formula & system & method & remark & harmonic free energy of adsorption at 10 Pa (200 °C) [eV] & harmonic free energy of adsorption at 10 Pa (300 °C) [eV] & harmonic free energy of adsorption at 10 Pa (400 °C) [eV] \\
\hline
Al(Me-amd)(CH3)2 adsorbed on Ru(10-11) & Me-amd: N,N'-dimethylacetamidinate & r²SCAN+rVV10//rev-vdW-DF2 & the same calculation in rev-vdW-DF2 missed its lab check on binding energies; some starts fell apart, so it may be short-lived & -1.87 & -1.49 & -1.12 \\
MoF3 adsorbed on Mo(110) & - & r²SCAN+rVV10//rev-vdW-DF2 & the same calculation in rev-vdW-DF2 missed its lab check on binding energies; some starts fell apart, so it may be short-lived & -2.81 & -2.53 & -2.25 \\
SiI3OC(CH3)(CHC(CH3)(O)) adsorbed on Ru/Si-terminated CsCl-type RuSi(110) & - & r²SCAN+rVV10//rev-vdW-DF2 & the same calculation in rev-vdW-DF2 missed its lab check on binding energies; a lower, chelated state may have been missed & -0.16 & 0.18 & 0.51 \\
adsorbed HN(CH$_{3}$)$_{2}$ on Al-terminated Al$_{3}$Ti(110) & - & optB88-vdW//rev-vdW-DF2 & the same calculation in rev-vdW-DF2 missed its lab check on binding energies & 0.11 & 0.36 & 0.61 \\
ScBr$_{3}$ adsorbate on a Sc/Si-terminated ScSi(010) slab (bulk axes c < a < b) & - & optB88-vdW//rev-vdW-DF2 & the same calculation in rev-vdW-DF2 missed its lab check on binding energies; the program warned about an electronic state & -2.78 & -2.50 & -2.23 \\
adsorbed Al(CH$_{3}$)Br$_{2}$ on Al/Sc-terminated Al$_{3}$Sc(111) & - & r²SCAN+rVV10//rev-vdW-DF2 & the same calculation in rev-vdW-DF2 missed its lab check on binding energies; some starts fell apart, so it may be short-lived & -0.67 & -0.41 & -0.16 \\
CH3 adsorbed on Si-terminated tetragonal WSi2(112) & - & r²SCAN+rVV10//rev-vdW-DF2 & the same calculation in rev-vdW-DF2 missed its lab check on binding energies & -1.63 & -1.39 & -1.16 \\
MoOBr/β-Mo$_{2}$N(001) (mixed Mo/N termination) & - & r²SCAN+rVV10//rev-vdW-DF2 & the same calculation in rev-vdW-DF2 missed its lab check on binding energies & -4.47 & -4.17 & -3.87 \\
adsorbed SiCl$_{3}$N(CH$_{3}$)$_{2}$ on Co/Si-terminated CoSi$_{2}$(110) & - & r²SCAN+rVV10//rev-vdW-DF2 & the same calculation in rev-vdW-DF2 missed its lab check on binding energies & 0.54 & 0.80 & 1.07 \\
atomic Zn adsorbed on Cu(111) & - & rev-vdW-DF2 & this method missed its lab check on binding energies & -0.15 & 0.04 & 0.24 \\
adsorbed CH$_{3}$CH$_{2}$CH$_{2}$CH$_{3}$ on Co/Si-terminated CoSi(100) & - & r²SCAN+rVV10//rev-vdW-DF2 & the same calculation in rev-vdW-DF2 missed its lab check on binding energies; the slab's lower magnetic state isn't used & 0.50 & 0.73 & 0.96 \\
HCl adsorbed on Si-terminated TiSi(210) (axes b < c < a) & - & rev-vdW-DF2 & this method missed its lab check on binding energies & 0.55 & 0.75 & 0.95 \\
N2H4 adsorbed on Hf/N-terminated HfN(100) & - & optB88-vdW//rev-vdW-DF2 & the same calculation in rev-vdW-DF2 missed its lab check on binding energies; the program warned about an electronic state & -0.21 & 0.05 & 0.30 \\
TiI4/TiN(100) with mixed N/Ti termination & - & r²SCAN+rVV10//rev-vdW-DF2 & the same calculation in rev-vdW-DF2 missed its lab check on binding energies; an adsorbed state has a lower form, perhaps behind a barrier & -1.28 & -1.02 & -0.76 \\
CH3OH adsorbed on N-terminated ε-TaN(10-11) & - & RPBE//rev-vdW-DF2 & the same calculation in rev-vdW-DF2 missed its lab check on binding energies & 0.36 & 0.60 & 0.83 \\
SiH3CH3 adsorbed on Si-terminated ZrSi2(021) (axes c < a < b) & - & rev-vdW-DF2 & this method missed its lab check on binding energies & 0.66 & 0.88 & 1.09 \\